1. L12 Pt3Ti, Au_{Ti}, 11.1% Au: r2SCAN length of lattice vector a 3.927 angstrom, ⟨d_NN⟩ (dopant site, 12-fold coordination) 2.845 angstrom, per-atom volume change ΔV/V_0 0.440 %
2. NbRu5Si4 (P4/mmm): r2SCAN length of lattice vector a 2.906 angstrom, c lattice constant 15.42 angstrom, calculated density 9.061 g/cm³, mean nearest-neighbour distance 2.511 angstrom, smallest interatomic separation 2.444 angstrom
3. Ni2P3Ti4 (Amm2), Zr_{Ti} (site 1 of 3), 1 in 16: r2SCAN length of lattice vector a 3.477 angstrom, unit-cell parameter b 10.79 angstrom, c lattice constant 6.352 angstrom, ⟨d_NN⟩ (dopant site, 11-fold coordination) 2.745 angstrom, per-atom volume change ΔV/V_0 1.251 %
4. SrInB2O6 (R-3), Sn substituting for In, 1 in 4: r2SCAN length of lattice vector a 4.992 angstrom, c lattice constant 17.18 angstrom, ⟨d_NN⟩ (dopant site, 6-fold coordination) 2.063 angstrom, per-atom volume change ΔV/V_0 -1.165 %
5. Cd4Mg2Se3Te3 (Cm), Zn_{Mg} (next to 3 Se and 1 Te), 1 in 6: r2SCAN length of lattice vector a 16.45 angstrom, unit-cell parameter b 4.442 angstrom, c lattice constant 10.58 angstrom, ⟨d_NN⟩ (dopant site, 4-fold coordination) 2.573 angstrom, per-atom volume change ΔV/V_0 -0.785 %
6. Al2CdO6Sn (R3): r2SCAN length of lattice vector a 5.139 angstrom, c lattice constant 13.45 angstrom
7. Ge6Y5 (Cmmm), Ga_{Ge} (9-fold site), 8.33% Ga: r2SCAN (remark: doubtful: the cells may differ in a second way, such as a distortion that only some of them made, so their differences needn't come from the stated change) length of lattice vector a 3.986 angstrom, unit-cell parameter b 29.18 angstrom, c lattice constant 4.270 angstrom, ⟨d_NN⟩ (dopant site, 9-fold coordination) 2.959 angstrom, per-atom volume change ΔV/V_0 0.945 %
8. Co4Cu (P-6m2): PBEsol length of lattice vector a 2.461 angstrom, c lattice constant 20.12 angstrom
9. Hf4Se7Te (P3m1), Cl_{Se} (site 4 of 7), 1 in 21: r2SCAN+D3(BJ) length of lattice vector a 3.754 angstrom, c lattice constant 25.16 angstrom, ⟨d_NN⟩ (dopant site, 3-fold coordination) 2.704 angstrom, per-atom volume change ΔV/V_0 -0.573 %
10. CFSr (C2/m), Si_{C}, 1 in 8: r2SCAN length of lattice vector a 7.255 angstrom, unit-cell parameter b 4.124 angstrom, c lattice constant 7.435 angstrom, mean nearest-neighbor distance d_NN of the dopant site 1.663 angstrom, per-atom volume change ΔV/V_0 4.151 %
11. CHf2Sn (R3m): r2SCAN length of lattice vector a 3.317 angstrom, c lattice constant 21.85 angstrom
12. Hg7Se2Te5 (P1), Cl_{Te} (site 2 of 5), 1 in 10: r2SCAN length of lattice vector a 4.596 angstrom, unit-cell parameter b 7.903 angstrom, c lattice constant 13.74 angstrom, per-atom volume change ΔV/V_0 0.809 %
13. rhombohedral tetraaluminium tricarbide (R-3m), Se_{C} (5-fold site), 1 in 27: r2SCAN length of lattice vector a 3.369 angstrom, c lattice constant 25.11 angstrom, ⟨d_NN⟩ (dopant site, 5-fold coordination) 2.397 angstrom, per-atom volume change ΔV/V_0 2.532 %
14. B2CY (Pbam): r2SCAN length of lattice vector a 6.730 angstrom, unit-cell parameter b 6.840 angstrom, c lattice constant 3.740 angstrom
15. Mg3Cd3S4Te2 (P3m1), Se substituting for Te (next to 1 Cd and 3 Mg), 1 in 8: r2SCAN length of lattice vector a 4.235 angstrom, c lattice constant 20.84 angstrom, ⟨d_NN⟩ (dopant site, 4-fold coordination) 2.580 angstrom, per-atom volume change ΔV/V_0 -1.010 %
16. AsSc4Se3 (I4/mmm), Sb_{As}, 1 in 4: r2SCAN length of lattice vector a 5.494 angstrom, c lattice constant 11.04 angstrom, ⟨d_NN⟩ (dopant site, 6-fold coordination) 2.845 angstrom, per-atom volume change ΔV/V_0 1.523 %
17. CCrMoSi2Y2 (Cm): r2SCAN length of lattice vector a 10.80 angstrom, unit-cell parameter b 3.769 angstrom, c lattice constant 7.062 angstrom, calculated density 5.590 g/cm³, mean nearest-neighbour distance 2.264 angstrom, ∠(a, c) of the conventional cell 125.5 °
18. InS (Pnnm), Si substituting for In, 1 in 16: r2SCAN length of lattice vector a 4.655 angstrom, unit-cell parameter b 10.69 angstrom, c lattice constant 3.930 angstrom, ⟨d_NN⟩ (dopant site, 4-fold coordination) 2.411 angstrom, per-atom volume change ΔV/V_0 -1.466 %
19. CaZr4Zn5 (P4/mmm): r2SCAN length of lattice vector a 3.382 angstrom, c lattice constant 16.86 angstrom, calculated density 6.302 g/cm³, mean nearest-neighbour distance 2.887 angstrom, smallest interatomic separation 2.822 angstrom
20. BCaNi4 (P6/mmm), Al_{B}, 1 in 6: r2SCAN length of lattice vector a 5.003 angstrom, c lattice constant 6.917 angstrom, ⟨d_NN⟩ (dopant site, 6-fold coordination) 2.261 angstrom, per-atom volume change ΔV/V_0 2.438 %
21. Ge2N8Si3Sn (R3m), Pb_{Ge} (4-fold site), 1 in 4: r2SCAN length of lattice vector a 5.802 angstrom, c lattice constant 14.34 angstrom, ⟨d_NN⟩ (dopant site, 4-fold coordination) 2.098 angstrom, per-atom volume change ΔV/V_0 3.883 %
22. BeGeNa2Se4 (I-4), Si_{Ge}, 1 in 4: r2SCAN length of lattice vector a 6.546 angstrom, c lattice constant 8.961 angstrom, ⟨d_NN⟩ (dopant site, 4-fold coordination) 2.284 angstrom, per-atom volume change ΔV/V_0 -0.742 %
23. Pt4Pd3Al (C2/m), Zn substituting for Al, 1 in 4: r2SCAN length of lattice vector a 5.528 angstrom, unit-cell parameter b 5.528 angstrom, c lattice constant 8.241 angstrom, ⟨d_NN⟩ (dopant site, 12-fold coordination) 2.734 angstrom, per-atom volume change ΔV/V_0 0.011 %
24. RhRuTiZn, thin film exposing the (110) face, about 8 Å thick: PBEsol length of lattice vector a 4.257 angstrom, unit-cell parameter b 6.020 angstrom, mean nearest-neighbour distance 2.511 angstrom, distance between the outermost atomic planes 6.762 angstrom
25. 1T-hafnium(IV) sulfide, Rh_{Hf}, 1 in 9: r2SCAN+D3(BJ) length of lattice vector a 3.598 angstrom, c lattice constant 5.765 angstrom, ⟨d_NN⟩ (dopant site, 6-fold coordination) 2.440 angstrom, per-atom volume change ΔV/V_0 -3.662 %
26. AsIn4P2Sb (Cm), S_{As} (site 2 of 2), 1 in 4: r2SCAN length of lattice vector a 28.26 angstrom, unit-cell parameter b 4.333 angstrom, c lattice constant 7.536 angstrom, ⟨d_NN⟩ (dopant site, 4-fold coordination) 2.694 angstrom, per-atom volume change ΔV/V_0 0.498 %
27. MnMoNi14 (P4/mmm): r2SCAN length of lattice vector a 4.990 angstrom, c lattice constant 7.055 angstrom
28. Ba3O9ScSn2 (P-3m1), Ti_{Sn}, 1 in 6: r2SCAN length of lattice vector a 5.848 angstrom, c lattice constant 7.168 angstrom, ⟨d_NN⟩ (dopant site, 6-fold coordination) 1.989 angstrom, per-atom volume change ΔV/V_0 -1.044 %
29. HfO10Sc4Ti (Cm): HSE06 length of lattice vector a 10.25 angstrom, unit-cell parameter b 3.892 angstrom, c lattice constant 10.34 angstrom
30. TaMn2B4 (Immm), C substituting for B (3-fold site), 1 in 20: PBEsol length of lattice vector a 3.007 angstrom, unit-cell parameter b 3.120 angstrom, c lattice constant 12.73 angstrom, ⟨d_NN⟩ (dopant site, 3-fold coordination) 1.792 angstrom, per-atom volume change ΔV/V_0 -0.561 %
31. Al3Ga2P3Sb2 (Imm2): r2SCAN length of lattice vector a 4.058 angstrom, unit-cell parameter b 20.28 angstrom, c lattice constant 5.741 angstrom
32. Rb2KNiF6 (Fm-3m), Cs substituting for Rb, 1 in 8: r2SCAN length of lattice vector a 8.739 angstrom, ⟨d_NN⟩ (dopant site, 12-fold coordination) 3.151 angstrom, per-atom volume change ΔV/V_0 0.835 %